Simulation summary

Task: estimate the DFT-r2SCAN result for an O atom (bonded to 1 Ga and 2 Zn; 3.35 Å from the defect) at interstitial H (charge -1; as a hydroxyl; nearest metals Ga at 2.5 Å, Zn at 2.5 Å, In at 2.6 Å, In at 2.6 Å and Zn at 3.3 Å) in InGaZnO₄ quenched into the amorphous state at 3 K ps⁻¹ (remark: not checked against measurements; a learned potential made the glass; it may ionize in a larger cell; metals trap two of the electrons, and in HSE06 such forms are almost never as stable as charge +1; without the cell's charged background, about 0.2 eV higher per unit of positive charge; with the core hole its sign may differ).
Answer: O 1s binding energy shift in the initial-state approximation, relative to the O mean in the pristine film -0.38 eV and O 1s BE shift (initial state only, same atom, defective minus pristine) -0.29 eV

Task: estimate the r2SCAN+rVV10 result for Cu_3/SiO₂(101) (α-cristobalite, 4.9 Si-CH₃ nm⁻²) (lowest-energy 3D or upright configuration).
Answer: shortest Cu-Cu distance in the cluster 2.26 Å, shortest bond length to surface O 1.99 Å, total Bader charge of the cluster 0.03 e, ms of the cluster (Hirshfeld, net) 0.9 Bohr magnetons and cluster/support interaction energy with the isolated cluster kept at its adsorbed geometry (positive for attraction) 1.26 eV